Calculated properties

Ru diffusion along the Σ9 (114)[1-10] symmetric tilt grain boundary in bcc Mo; DFT (PBEsol) (remark: the same calculation in r2SCAN missed its lab check); Ru_Mo–V_Mo pair migration barrier along [1$\bar{1}$0]: 1.30 eV; Ru_Mo–V_Mo pair migration barrier along [22$\bar{1}$]: 1.75 eV; activation energy for migration of the Ru interstitial or interstitialcy along [1$\bar{1}$0]: 1.20 eV; activation energy for migration of the Ru interstitial or interstitialcy along [22$\bar{1}$]: 2.06 eV